Computed values

bare Ta(110), surface Ta atom (bonded to 10 Ta, and to Cl of the adsorbate; 0.1 Å above the adsorbate-free surface's top heavy atom; one of 9 alike) beside the adsorbed product of the step WCl4* → WCl3* + Cl* (earlier: WCl5 dissociates at its bond to Cl), coverage 0.81 per nm² by r²SCAN+rVV10 (remark: the product may have lower forms) => shortest bond length Ta-Ta 2.75 Å, longest bond length Ta-Ta 3.49 Å, bond length Ta-Cl (to the adsorbate) 2.53 Å